Computed values

At the rev-vdW-DF2 level, outward diffusion of nitrogen at the ferromagnetic Co(0001) surface (4.2 N/nm² adlayer (2 per cell), initial state: weakest-bound atom at its most stable site up to 2.15 Å deep, final state: at its most stable surface site, others adsorbed throughout) (remark: not checked against measurements; a lower route may have been missed) shows an overall electronic energy barrier (w/o ZPVE) of 0.61 eV, a ΔE_ZPE (transition state minus initial state) of -0.01 eV and a rate prefactor ν at 300 °C of 7.1e+12 s⁻¹.